First-principles data

1. Sr₃Ga₃Si₂SbO₁₄ [P321, #150]: SevenNet-0 (machine-learned potential) arithmetic mean of the Voigt and Reuss shear moduli 42.82 GPa, polycrystalline Young's modulus (Hill) 112.1 GPa, elastic modulus C11 142.6 GPa, elastic modulus C12 67.02 GPa, elastic modulus C13 70.57 GPa, elastic modulus C33 182.9 GPa
2. HfZr₂Ag₃ [I4/mmm, #139]: PET-OMAD-S (machine-learned potential) arithmetic mean of the Voigt and Reuss shear moduli 32.79 GPa, polycrystalline Young's modulus (Hill) 89.39 GPa, elastic modulus C11 138.0 GPa, elastic modulus C12 77.45 GPa, elastic modulus C13 102.1 GPa, elastic modulus C33 155.8 GPa
3. ordered GaTe₀.₅Se₀.₅ [P6̄m2, #187]: PET-OMat-S+D3(BJ) (machine-learned potential) arithmetic mean of the Voigt and Reuss shear moduli 16.93 GPa, polycrystalline Young's modulus (Hill) 42.56 GPa, elastic modulus C11 77.96 GPa, elastic modulus C12 22.48 GPa, elastic modulus C13 11.34 GPa, elastic modulus C33 37.10 GPa
4. RbMnCl₃ [Pm3̄m, #221]: r2SCAN arithmetic mean of the Voigt and Reuss shear moduli 19.62 GPa, polycrystalline Young's modulus (Hill) 49.82 GPa, largest local magnetic moment (spin contribution) 4.468 Bohr magnetons, isotropic Poisson ratio (VRH) 0.270, longitudinal sound velocity vl (polycrystalline) 4.394 km s⁻¹, S-wave velocity of the polycrystalline material 2.468 km s⁻¹; vs experimental value: RbMnCl3 (phase not stated): ordered moment = 3.9 μB (for Mn, 4.2 K, from (100)+(003)+(101) magnetic lines, neutron diffraction)
5. Sr₂HfZrP₄ [Imma, #74]: MACE-MPA-0 (machine-learned potential) arithmetic mean of the Voigt and Reuss shear moduli 48.53 GPa, polycrystalline Young's modulus (Hill) 120.8 GPa, highest phonon frequency at q = 0 for the cell used in the calculation 318.1 cm⁻¹, energy relative to the P2/m ordering with 46% unlike pairs 154.0 meV atom⁻¹, isotropic Poisson ratio (VRH) 0.244, longitudinal sound velocity vl (polycrystalline) 5.286 km s⁻¹
6. NiAlSn [F4̄3m, #216]: MACE-MPA-0 (machine-learned potential) arithmetic mean of the Voigt and Reuss shear moduli 48.52 GPa, polycrystalline Young's modulus (Hill) 125.0 GPa, elastic modulus C11 163.0 GPa, elastic modulus C12 65.67 GPa, elastic modulus C44 48.43 GPa, isotropic Poisson ratio (VRH) 0.288
7. NaHgPbSb [F4̄3m, #216]: vdW-DF3-opt2 arithmetic mean of the Voigt and Reuss shear moduli 9.89 GPa, polycrystalline Young's modulus (Hill) 27.16 GPa, elastic modulus C11 50.38 GPa, elastic modulus C12 28.22 GPa, elastic modulus C44 9.17 GPa, isotropic Poisson ratio (VRH) 0.373
8. InAl₅As₃Bi₃ [P3m1, #156]: MACE-MPA-0 (machine-learned potential) arithmetic mean of the Voigt and Reuss shear moduli 19.06 GPa, polycrystalline Young's modulus (Hill) 50.70 GPa, elastic modulus C11 75.09 GPa, elastic modulus C12 34.97 GPa, elastic modulus C13 34.46 GPa, elastic modulus C33 91.25 GPa
9. Ta2Nb3Pt [Cmmm]: MACE-MPA-0 (machine-learned potential) arithmetic mean of the Voigt and Reuss shear moduli 56.14 GPa, polycrystalline Young's modulus (Hill) 154.3 GPa, isotropic Poisson ratio (VRH) 0.374, longitudinal sound velocity vl (polycrystalline) 4.640 km s⁻¹, S-wave velocity of the polycrystalline material 2.079 km s⁻¹, θD^el 267.4 K
10. W₂NbAl₅ [I4/mmm, #139]: PET-OMAD-S (machine-learned potential) arithmetic mean of the Voigt and Reuss shear moduli 58.52 GPa, polycrystalline Young's modulus (Hill) 155.6 GPa, elastic modulus C11 206.4 GPa, elastic modulus C12 182.8 GPa, elastic modulus C13 93.01 GPa, elastic modulus C33 226.9 GPa
11. La₂NiCuGe₄ [Amm2, #38]: SevenNet-0 (machine-learned potential) arithmetic mean of the Voigt and Reuss shear moduli 23.90 GPa, polycrystalline Young's modulus (Hill) 65.97 GPa, isotropic Poisson ratio (VRH) 0.380, longitudinal sound velocity vl (polycrystalline) 4.159 km s⁻¹, S-wave velocity of the polycrystalline material 1.828 km s⁻¹, θD^el 226.2 K
12. Ti₃ZrBi₂P₂ [P3̄m1, #164], P3m1 ordering, 4% unlike pairs: PBEsol arithmetic mean of the Voigt and Reuss shear moduli 62.62 GPa, polycrystalline Young's modulus (Hill) 158.9 GPa, highest phonon frequency at q = 0 for the cell used in the calculation 412.8 cm⁻¹, isotropic Poisson ratio (VRH) 0.269, longitudinal sound velocity vl (polycrystalline) 5.042 km s⁻¹, S-wave velocity of the polycrystalline material 2.834 km s⁻¹
13. DyMnSb₂ [P4/nmm, #129]: PET-OMat-S (machine-learned potential) arithmetic mean of the Voigt and Reuss shear moduli 36.21 GPa, polycrystalline Young's modulus (Hill) 87.20 GPa, isotropic Poisson ratio (VRH) 0.204, longitudinal sound velocity vl (polycrystalline) 3.475 km s⁻¹, S-wave velocity of the polycrystalline material 2.119 km s⁻¹, θD^el 242.5 K
14. vacancy-ordered double perovskite Rb₂SnCl₆: PET-OMat-S (machine-learned potential) arithmetic mean of the Voigt and Reuss shear moduli 5.20 GPa, polycrystalline Young's modulus (Hill) 13.26 GPa, elastic modulus C11 15.12 GPa, elastic modulus C12 7.10 GPa, elastic modulus C44 6.20 GPa, isotropic Poisson ratio (VRH) 0.274
15. Ba2Cu2Cd2Te5 [C2/m]: SevenNet-0 (machine-learned potential) arithmetic mean of the Voigt and Reuss shear moduli 10.58 GPa, polycrystalline Young's modulus (Hill) 28.47 GPa, isotropic Poisson ratio (VRH) 0.346, longitudinal sound velocity vl (polycrystalline) 2.771 km s⁻¹, S-wave velocity of the polycrystalline material 1.346 km s⁻¹, θD^el 140.8 K
16. Co₃Pt₅ [P4/mmm, #123]: EAM (force field) arithmetic mean of the Voigt and Reuss shear moduli 71.81 GPa, polycrystalline Young's modulus (Hill) 196.7 GPa, elastic modulus C11 372.4 GPa, elastic modulus C12 186.2 GPa, elastic modulus C13 221.6 GPa, elastic modulus C33 276.8 GPa